DFT results

Task: estimate the RPBE ΔSCF on r²SCAN+rVV10 geometries result for a surface Pd atom (bonded to 9 Pd, and to Mo of the adsorbate; 0.1 Å below the adsorbate-free surface's top heavy atom; one of 2 alike) beside the adsorbed product of the step MoCl5 → MoCl4* + Cl* on clean Pd(111) (0.95 nm⁻² coverage) (remark: its lab check passed, but had no case like this; may be in another magnetic state; the product may have lower forms).
Answer: core-level Pd 3d5/2 binding energy (from the Fermi level, calibrated to one measured line) 335.65 eV and core-level Pd 3d5/2 binding-energy shift (relative to the substrate's own line) 0.57 eV